Computed values

[r2SCAN+rVV10 with HSE06 band edges] R-3m Sr3V2O8(0001) on F-43m AlAs(110): valence-band offset (film minus the substrate) = -2.66 eV, conduction-band offset (film minus the substrate) = 0.59 eV
[r2SCAN+rVV10] Ca2PI(10-11)/SiGe(110): interfacial work of separation = 0.73 J/m2, shortest interatomic distance across the interface = 2.37 angstrom, interface dipole potential = -1.94 eV
[dielectric-dependent PBE0] film of a-In0.6Y0.4O0.91N0.39 on GaAs (remark: a learned potential made the glass; this method failed its lab check): calculated energy gap of the insulator = 2.234 eV
[r2SCAN+rVV10 with HSE06 band edges] TaO2(110)/Zn3Mo2O9(10-2) contact (remark: this method failed a lab check: a barrier's change between two metals on one substrate): Schottky barrier to the conduction band = 0.88 eV, Schottky barrier to the valence band = 3.53 eV
[HSE06] P-4m2 AlGaAs2(001) [zincblende (100)] on I-42d ZnSnP2(100), fit 2 (remark: not checked against measurements): valence-band offset (film minus the substrate) = 0.11 eV, conduction-band offset (film minus the substrate) = 0.15 eV
[r2SCAN+rVV10 with HSE06 band edges] PrCd(100)/CaZn2P2(10-11) contact (remark: this method failed a lab check: a barrier's change between two metals on one substrate; 4f levels left out): Schottky barrier to the conduction band = 0.47 eV, Schottky barrier to the valence band = 1.02 eV
[r2SCAN+rVV10 with HSE06 band edges] HgF2(110)/monoclinic Al2O3(100) interface: valence-band offset (film minus the substrate) = -0.92 eV, conduction-band offset (film minus the substrate) = -5.07 eV
[r²SCAN] a-SiO2 covered by Zn (remark: a learned potential made the glass): effective work function = 4.106 eV, workfunction of the detached gate metal = 4.171 eV, unrelaxed W_sep = 0.197 J/m2
[r2SCAN with HSE06 band edges] TiB deposited on Si(110) (remark: this method failed its lab check): Schottky barrier to the conduction band = 0.41 eV, Schottky barrier to the valence band = 0.71 eV
[r2SCAN with HSE06 band edges] HfGe deposited on Cd2SeTe(110) (remark: this method failed its lab check): Schottky barrier to the conduction band = -0.24 eV, Schottky barrier to the valence band = 1.34 eV
[r2SCAN with HSE06 band edges] MoRh3 deposited on SiGe(110) (remark: this method failed its lab check): Schottky barrier to the conduction band = 0.70 eV, Schottky barrier to the valence band = 0.33 eV
[r2SCAN+rVV10] NiSb2(110)/BaSrTi2O6(110) [perovskite (100)]: shortest interatomic distance across the interface = 1.97 angstrom, interface dipole potential = 0.52 eV
[r2SCAN+rVV10] PtTe2(0001)/AlInAs2(100) [zincblende (110)]: shortest interatomic distance across the interface = 2.73 angstrom, interface dipole potential = -0.13 eV
[r2SCAN+rVV10] PbZrO3(001) (distorted by relaxation)/Pd(100) (remark: it rests on a soft mode; this method missed its lab check): out-of-plane static εr of the film = 91.5
[r2SCAN+rVV10] ML α-In2Se3 (tetrahedral In down)/Sb(0001): unrelaxed work of adhesion = 0.225 J/m2, interlayer distance = 3.531 angstrom, WF of the contact = 4.022 eV, vacuum-level shift ΔE_vac upon sheet adsorption = 1.514 eV
[r2SCAN+rVV10 with HSE06 band edges] Rh(001) on Sn-terminated orthorhombic perovskite-structured CaSnO3(010): Schottky barrier to the conduction band = 1.73 eV